Computed values

When Fe₆SiSn₂ (P6̄2m) is calculated with r²SCAN, the net magnetic moment is 1.5 μB/atom.

When AgPPd₅ (P4/mmm) is calculated with r²SCAN, the net magnetic moment is 0.0 μB/atom.

When Cu₁₅Mg₈MnO₃₂ (C2/m) is calculated with r²SCAN+U (remark: the magnetic order is undecided), the net magnetic moment is 0.1 μB/atom.

We ran r²SCAN on In₅S₆Tl (P2₁/m) and found that its net magnetic moment is 0.0 μB/atom.

When Cu3VTe3Se (R3m) is calculated with r²SCAN+rVV10, the net magnetic moment is 0.0 μB/atom.

We ran r²SCAN on Ac₄N₇ (P1̄) and found that its net magnetic moment is 0.0 μB/atom.

We ran r²SCAN on Gd₅Pt₂Sb (I4/mcm) and found that its net magnetic moment is 4.8 μB/atom.

We ran r²SCAN on BaN₂₀Nb₁₅ (Cm) and found that its net magnetic moment is 0.0 μB/atom.

We ran r²SCAN on CeMnSn (C2/m) and found that its net magnetic moment is 0.0 μB/atom.

We ran r²SCAN+U on BaCd₂O₈V₂ (P3̄) and found that its net magnetic moment is 0.0 μB/atom.

We ran r²SCAN on UFe2SiC (Cmcm) and found that its net magnetic moment is 0.0 μB/atom.

We ran r²SCAN on wolframite-type MgMoO₄ and found that its net magnetic moment is 0.0 μB/atom.

We ran r²SCAN+rVV10 on S₄Sn₃ (C2/m) and found that its net magnetic moment is 0.0 μB/atom.

We ran r²SCAN on Ba₃NSn (P6₃/mmc) and found that its net magnetic moment is 0.2 μB/atom.

We ran r²SCAN+rVV10 on In₃₁PtSb₃₂ (P4̄3m) and found that its net magnetic moment is 0.0 μB/atom.

We ran r²SCAN+rVV10 on Mg4Nb2O9 (P-3c1) and found that its net magnetic moment is 0.0 μB/atom.

When F₁₀Mg₃Tl₄ (I4/mmm) is calculated with r²SCAN, the net magnetic moment is 0.0 μB/atom.

When LiPSr (P6₃/mmc) is calculated with r²SCAN+rVV10, the net magnetic moment is 0.0 μB/atom.

We ran r²SCAN+rVV10 on As₃Ga₄Se (I4̄2m) and found that its net magnetic moment is 0.0 μB/atom.

We ran r²SCAN on triclinic CaGe₂O₅ and found that its net magnetic moment is 0.0 μB/atom.

When telluronevskite (Bi₃Se₂Te) is calculated with r²SCAN+rVV10, the net magnetic moment is 0.0 μB/atom.

We ran r²SCAN on GaNiY (Pnma) and found that its net magnetic moment is 0.0 μB/atom.

We ran r²SCAN on N₅Zr₈ (C2/m) and found that its net magnetic moment is 0.0 μB/atom.

When Cu₂₄Mo₃PdSe₃₂Ti₄ (I4̄2m) is calculated with r²SCAN (remark: the magnetic order is undecided), the net magnetic moment is 0.0 μB/atom.

When HoLu7Ta8O32 (C2) is calculated with r²SCANh (remark: 4f moments left out), the net magnetic moment is 0.0 μB/atom.

We ran r²SCAN on Ag3NiO6 (P2/m) and found that its net magnetic moment is 0.2 μB/atom.

We ran r²SCANh on Ba₁₆HfO₃₂Sn₇ (C2/m) and found that its net magnetic moment is 0.0 μB/atom.

When Ag₄Ba (C2/m) is calculated with r²SCAN, the net magnetic moment is 0.0 μB/atom.

When Cu₃SeTe₂ (Imm2) is calculated with r²SCAN+rVV10, the net magnetic moment is 0.0 μB/atom.

When AgInMgSe₃ (P4̄) is calculated with r²SCAN+rVV10, the net magnetic moment is 0.0 μB/atom.

When C₂HfTa₂ (Immm) is calculated with r²SCAN, the net magnetic moment is 0.0 μB/atom.

We ran r²SCAN on RbBi4Cu3W8O32 (P-1) and found that its net magnetic moment is 0.0 μB/atom.